indium [Fm-3m, #225] | PBE+rVV10L | density of states within about 0.2 eV of the Fermi level 0.473 states/eV per atom | mean Fermi velocity 13.99 10⁵ m/s
TaTiO4 [I41md, #109], manganese incorporated on the titanium sublattice, dopant: Mn, 25% | DFT-r2SCAN | net spin moment of the cell 6.998 μB | largest spin moment on one atom 4.025 μB
Pt2CoRh [C2/m, #12] | DFT-PBEsol | shortest distance between two atoms 2.653 Å
Ga3AlAs4 [I222], under +0.5% of biaxial strain in the (100) plane | DFT-PBEsol | lattice constant b 5.717 Å | lattice constant c 11.44 Å